DFT results

1. CuInP2S6-type monolayer of CuBiP2Se6 at the transition state of uniform reversal with its dipole like the polar form's, dipole up, D/ε0 applied along the layer normal, positive up, atoms held in place: LDA (remark: not checked against measurements) energy relative to its polar form at -2 V/nm 30.64 meV per 10-atom cell, energy relative to its polar form at -1 V/nm 33.58 meV per 10-atom cell, energy relative to its polar form at -0.4 V/nm 35.39 meV per 10-atom cell, energy relative to its polar form at 0 V/nm 36.61 meV per 10-atom cell, energy relative to its polar form at 0.4 V/nm 37.84 meV per 10-atom cell, energy relative to its polar form at 1 V/nm 39.73 meV per 10-atom cell